RPBE//rev-vdW-DF2 run on Co(CH2CHCH2)(CO)* → Co(CO)* + CH2CHCH2* on Al/Co-terminated CoAl(110) (remark: this method puts whole depositions too far uphill) finished: reaction energy with each species adsorbed separately = -0.22 eV
rev-vdW-DF2//r2SCAN+rVV10 run on Pt(111) with 3.7 F/nm² on the terrace, etch step *PtF4 + *F → PtF5(g) (the Pt is an adatom, and takes F from the terrace), simulation cell with a 1.07 nm² cross-section parallel to the surface (remark: not checked against measurements; its electronic state is in doubt; other bonds change too; the open-shell product is less sure) finished: reaction energy to the separated products = 3.48 eV, energy to desorb the gaseous product = 3.46 eV, product desorption energy, starting from its lowest-energy adsorption mode found = 2.95 eV
RPBE//rev-vdW-DF2 run on dissociation of adsorbed AlHI2 into AlI2* and H* on Al-terminated Al3Ti(110) (remark: this method puts whole depositions too far uphill) finished: reaction energy with each species adsorbed separately = 0.06 eV
RPBE//rev-vdW-DF2 run on decomposition of chemisorbed or physisorbed CHC to surface-bound C2 and H on Ni/Si-terminated NiSi(111) (remark: not checked against measurements) finished: reaction energy with each species adsorbed separately = 0.04 eV
r2SCAN+rVV10//rev-vdW-DF2 run on decomposition of CCHCHCCHC* into CCHCHC* + CHC* on the Si-terminated (021) facet of TiSi2 in the C49 structure (cell axes a < c < b) (remark: not checked against measurements) finished: reaction energy with each species adsorbed separately = 0.36 eV
optB88-vdW//rev-vdW-DF2 run on decomposition of chemisorbed or physisorbed Co(CH2CHCH2) to surface-bound Co(CH2CHCH) and H on Co/Si-terminated CoSi(100) (remark: this method puts whole depositions too far uphill) finished: reaction energy with each species adsorbed separately = 0.52 eV
HSE06-D3(BJ)//r2SCAN+rVV10 run on a-HfO2 slab with 6.7 surface OH per nm², reaction O-H* + Ru(tmm)(CO)3 → O-Ru(CO)3(tmm·H)* (Ru(tmm)(CO)3 = tricarbonyl(trimethylenemethane)ruthenium) at a full inhibitor layer of acetic acid (bound by AcOH + OH* → C2H3O2* + H2O; 6.7 per nm²), less one molecule per cell,, cell footprint 1.19 nm² (remark: not checked against measurements; a surface atom is drawn up, over an unknown barrier; one patch of a glass that a learned potential made) finished: ΔE_rxn (separated reactants → adsorbed products) = 0.73 eV
r2SCAN+rVV10//rev-vdW-DF2 run on the reaction AlF2* → AlF* + F* on Al/Ir-terminated IrAl(110) (remark: this method puts whole depositions too far uphill) finished: reaction energy with each species adsorbed separately = 0.94 eV
RPBE//rev-vdW-DF2 run on CH3NC(CH3)NCH2* → CH3NC(CH3)NCH* + H* on Ru(10-11) (remark: not checked against measurements) finished: reaction energy with each species adsorbed separately = -0.54 eV
HSE06-D3(BJ)//r2SCAN+rVV10 run on Si(100)-(2×1):H with one H per dimer atom, reaction Si-H* + HfCp(OMe)3 → Si-OMe* + HfH(C5H5)(OMe)2 (HfCp(OMe)3 = (cyclopentadienyl)trimethoxohafnium), cell footprint 1.18 nm² (remark: not checked against measurements) finished: ΔE_rxn (separated reactants → adsorbed products) = -0.24 eV, ΔE_r for non-interacting reactants going to non-interacting products = 0.63 eV, ΔE_des (gaseous product) = 0.87 eV
RPBE//r2SCAN+rVV10 run on α-cristobalite SiO2(101) with 4.9 Q3 silanols (single Si-OH) per nm², reaction O-Mo(NMe2)3* → O-MoH(NMe2)2* + MeN=CH2 (β-hydride elimination; following O-H* + Mo(NMe2)4 → O-Mo(NMe2)3* + HNMe2; the grafted Mo is bonded to one O of the surface), cell cross-section 1.63 nm² parallel to the surface (remark: not checked against measurements) finished: energy of reaction to the adsorbed products (desorption not included) = 0.80 eV
r2SCAN+rVV10//rev-vdW-DF2 run on CH3CH2CH2CH3(ads) → CH3CH2CH2CH2(ads) + H(ads) on hexagonal MoSi2(10-11) (Si termination) (remark: not checked against measurements) finished: reaction energy with each species adsorbed separately = -0.49 eV
rev-vdW-DF2 on r2SCAN+rVV10 geometries run on amorphous SiO_x network with stoichiometry x = 1.5 (represented by Si44O66), reaction Si-Si + HF → Si-F + H-Si of one molecule with one Si-Si bond, at one 2.37 Å bond picked for a low product, with the attacked Si bonded to 3 O and 1 Si, and the leaving Si to 2 O and 2 Si at angles of 99°, 109° and 117° to the bond (remark: the same calculation in r2SCAN+rVV10 missed its lab check on reaction energies; the glass is a bond-switching model) finished: reaction energy ΔE referenced to the isolated molecule and the bare glass, negative if favorable = -1.65 eV
r2SCAN+rVV10//rev-vdW-DF2 run on surface reaction MoOCl4(ads) + Si(CH3)3(ads) → MoOCl3(ads) + SiCl(CH3)3(ads) on Mo(110) (remark: this method puts whole depositions too far uphill) finished: reaction energy with each species adsorbed separately = 0.70 eV
optB88-vdW//rev-vdW-DF2 run on ligand dissociation Cu(CH3N(CH3)CH2C(CH3)O)* → Cu* + CH3N(CH3)CH2C(CH3)O* on the Al-terminated (001) face of θ-CuAl2 (remark: this method puts whole depositions too far uphill; the surface itself rearranges) finished: reaction energy with each species adsorbed separately = -0.42 eV
RPBE//r2SCAN+rVV10 run on clean W(110) surface, reaction SiH(NMe2)3 → SiH(NMe2)2* + NMe2* (SiH(NMe2)3 = tris(dimethylamino)silane), cell footprint 1.13 nm² (remark: not checked against measurements) finished: ΔE_rxn (separated reactants → adsorbed products) = -0.42 eV
rev-vdW-DF2 run on CH2CCCHCHC* → CHCCCHCHC* + H* on Ir(211) (remark: not checked against measurements) finished: reaction energy with each species adsorbed separately = -0.33 eV
RPBE//rev-vdW-DF2 run on reaction Ti(CH3CH(CH3)O)4* → Ti(CH3CH(CH3)O)3* + CH3CH(CH3)O* on N/Ti-terminated TiN(100) (remark: this method puts whole depositions too far uphill) finished: reaction energy with each species adsorbed separately = 0.16 eV
optB88-vdW//rev-vdW-DF2 run on dissociation of adsorbed Co(CH2CHCH) into adsorbed Co and adsorbed CH2CHCH on the Si-terminated CoSi2(111) surface (remark: this method puts whole depositions too far uphill) finished: reaction energy with each species adsorbed separately = 0.06 eV
RPBE//r2SCAN+rVV10 run on hydroxylated α-Al2O3(0001), with 15.3 bridging OH per nm², reaction O-H* + O-GaMe2* → (O)2GaMe* + CH4 (later ligand exchange; following O-H* + GaMe3 → O-GaMe2* + CH4; the grafted Ga is bonded to one O and one OH of the surface), 1.37 nm² cell (remark: not checked against measurements) finished: reaction energy to the separated products = -0.94 eV, energy of reaction to the adsorbed products (desorption not included) = -0.87 eV, desorption energy of the volatile product = -0.07 eV
r2SCAN+rVV10//rev-vdW-DF2 run on the reaction AlH2(CH3)* → AlH2* + CH3* on Al-terminated RuAl(100) (remark: this method puts whole depositions too far uphill) finished: reaction energy with each species adsorbed separately = 0.77 eV
RPBE//rev-vdW-DF2 run on reaction chain-C6* → 2 CCC* on Ru/Si-terminated CsCl-type RuSi(110), chain-C6: a chain of bare carbon atoms (remark: not checked against measurements) finished: reaction energy with each species adsorbed separately = 0.97 eV
HSE06-D3(BJ)//r2SCAN+rVV10 run on 2×2-reconstructed GaN(0001) with N adatoms and H termination outside the reaction site, reaction NH2* + H* → NH3(g) (recombinative desorption) at an adatom and the nearest rest atom (N-H and Ga-NH2), cell cross-section 1.05 nm² parallel to the surface (remark: not checked against measurements) finished: reaction energy to the separated products = 3.23 eV, energy of reaction to the adsorbed products (desorption not included) = 1.68 eV, desorption energy of the volatile product = 1.55 eV
r2SCAN+rVV10 run on amorphous SiO2 with one OH group to six Si (modelled as Si36O75H6), reaction Si-OH + H2O → Si-OH + H2O of one molecule with one Si-OH bond, lowest found in a search over such bonds (remark: this method missed its lab check on reaction energies; the glass is a bond-switching model; an exchange, so it measures only a rearrangement of the glass) finished: net reaction energy (zero at infinitely separated molecule and glass, byproduct evolved as free gas, exothermic negative) = -0.05 eV
optB88-vdW//rev-vdW-DF2 run on reaction Al(C2H5)(MeCp)* → Al(C2H5)* + (MeCp)* on Al/Sc-terminated Al3Sc(111) (remark: this method puts whole depositions too far uphill) finished: reaction energy with each species adsorbed separately = -0.77 eV
r2SCAN+rVV10 run on clean Cu(111) surface, reaction OctPO3H2 → C8H18O3P* + H* (by O-H scission; OctPO3H2 = octylphosphonic acid), cell footprint 1.48 nm² (remark: not checked against measurements) finished: ΔE_rxn (separated reactants → adsorbed products, surface annealed) = -2.29 eV
optB88-vdW//rev-vdW-DF2 run on elementary step CH2CH* → CH2* + CH* on Al-terminated γ-phase TiAl(110) (remark: not checked against measurements) finished: reaction energy with each species adsorbed separately = -0.71 eV
PBE0-D3(BJ) on r2SCAN+rVV10 geometries run on BPSG dielectric containing three boron and two phosphorus atoms per 14 silicon atoms (represented by Si28B6P4O75), reaction P-O + H2O → P-OH + H-O of one molecule with one P-O bond, at a representative 1.56 Å P–O bond, attacked P coordinated by 4 O, leaving O by 1 P and 1 Si, P–O–Si angle 151° (remark: the same calculation in r2SCAN+rVV10 missed its lab check on reaction energies; the glass is a bond-switching model) finished: reaction energy ΔE referenced to the isolated molecule and the bare glass, negative if favorable = -0.48 eV
HSE06-D3(BJ)//r2SCAN+rVV10 with a ωB97M-V cluster correction run on Si0.5Ge0.5(100)-(2×1) with its dimer atoms each bearing one Cl, etch step (*Si)2GeCl2 → the surface without it + GeCl2(g) (GeCl2 leaving; once the site has reacted with 1 Cl2), initial first coordination shell of one Ge: Cl at 2.14, 2.24 Å and Si at 2.37, 2.46 Å, in-plane cell area 1.22 nm² (remark: not checked against measurements; includes the strain of a crowded layer; one random arrangement of the alloy) finished: ΔE_rxn before desorption of the products = 0.85 eV
rev-vdW-DF2 run on RhI2* dissociation to RhI* + I* on Si-terminated RhSi(011), a MnP-type structure indexed with b < a < c (remark: this method puts whole depositions too far uphill) finished: reaction energy with each species adsorbed separately = 0.29 eV
HSE06-D3(BJ)//r2SCAN+rVV10 run on monoclinic ZrO2(-111), hydroxylated (4.5 bridging OH per nm²), reaction O-[C3H9Si]* + MoCl5 → O-MoCl4* + [C3H9Si]Cl at a full inhibitor layer of (dimethylamino)trimethylsilane (bound by SiMe3(NMe2) + H* → SiC3H9* + C2H7N; 3.0 per nm²), cell footprint 1.33 nm² (remark: not checked against measurements; a surface atom is drawn up, over an unknown barrier; other bonds change too) finished: ΔE_rxn (separated reactants → adsorbed products) = -1.95 eV, ΔE_r for non-interacting reactants going to non-interacting products = -1.57 eV
RPBE//rev-vdW-DF2 run on reaction Hf(N(CH3)2)* + H* → Hf* + HN(CH3)2* on Si-terminated HfSi(210) (axes b < c < a) (remark: this method puts whole depositions too far uphill) finished: reaction energy with each species adsorbed separately = 0.41 eV